PBE predicts that cubic SrRuO3 [Pm-3m] (at 5 GPa) has a magnetic moment of 0.32 Bohr magnetons per atom. As measured, SrRuO3 (orthorhombic perovskite, Pnma) at ambient pressure has a saturation moment per atom of 0.28 μB.